{"compound": "Co4TaCa2Si3", "space_group": "P-4m2, tetragonal", "method": "r2SCAN", "density ρ [g/cc]": 6.290, "mean distance to the closest neighbouring atom [angstrom]": 2.479, "length of lattice vector a [angstrom]": 3.909, "c-axis lattice parameter [angstrom]": 10.04, "average distance from the Co site to its first coordination shell [angstrom]": 2.355}
{"compound": "C4H7BrINS2", "space_group": "Cc", "method": "HSE06+D3(BJ)", "calculated electronic band gap [eV]": 3.49}
{"compound": "Sn4LiNiLa2", "space_group": "Amm2, orthorhombic", "system": "on the lattice of La2NiLiGe4", "method": "r2SCAN", "mean distance to the closest neighbouring atom [angstrom]": 2.574, "average distance from the Sn site to its first coordination shell [angstrom]": 2.499}
{"compound": "GaSrSiH", "space_group": "P3m1, trigonal", "system": "+1.2% biaxial strain in the (10-10) plane", "method": "rev-vdW-DF2", "effective mass of electrons [m₀]": 0.27}
{"compound": "Sr3Ga3Si2SbO14", "space_group": "P321", "method": "SevenNet-0 (machine-learned potential)", "elastic modulus C44 [GPa]": 45.77, "Voigt-Reuss-Hill Poisson ratio ν_VRH": 0.308, "longitudinal wave velocity of the polycrystalline aggregate [km s⁻¹]": 5.779, "transverse acoustic velocity vT in polycrystalline form [km s⁻¹]": 3.041, "elastic Debye temperature θD [K]": 423.8}
{"compound": "C2N2Se", "space_group": "Pbca, orthorhombic", "method": "HSE06+D3(BJ)", "effective mass of electrons [m₀]": 1.49}
{"compound": "MnAl12", "space_group": "Im-3", "system": "+1.5% biaxial strain in the (001) plane", "method": "LAK", "density of states within about 0.4 eV of the Fermi energy [states/eV per atom]": 0.271}
{"compound": "C4H12AgN2O6", "space_group": "C2/c", "method": "rVV10", "density of states within about 0.4 eV of the Fermi energy [states/eV per atom]": 0.109}